DFT results

[DFT-r2SCAN] intermetallic Lu2Mg7 in R3m, H(i) (remark: in a cell of 18 atoms): binding energy of one added H atom = 0.86 eV, volume that one added H atom takes up = 1.2 Å³
[DFT-r2SCAN] titanium niobium molybdenum nitride (TiNbMoN3) in R3c, H(i): binding energy of one added H atom = -1.59 eV, volume that one added H atom takes up = 2.7 Å³, change of the cell's net moment with one H atom added = 0.00 μB
[DFT-r2SCAN] ruthenium tin antimonide (Ru3Sn4Sb3) in Im-3m, H(i): binding energy of one added H atom = -0.91 eV, volume that one added H atom takes up = 6.1 Å³, change of the cell's net moment with one H atom added = 0.00 μB
[DFT-r2SCAN] chalcopyrite BeGeP2, H(i): binding energy of one added H atom = -1.69 eV, volume that one added H atom takes up = 3.6 Å³, change of the cell's net moment with one H atom added = 0.00 μB